Simulation summary

V2Zn4O [R-3m, #166] | r2SCAN meta-GGA | magnetic moment per atom: 0.0 μ_B/atom
NaLi2N3 [P2/m] | r2SCAN meta-GGA | magnetic moment per atom: 0.0 μ_B/atom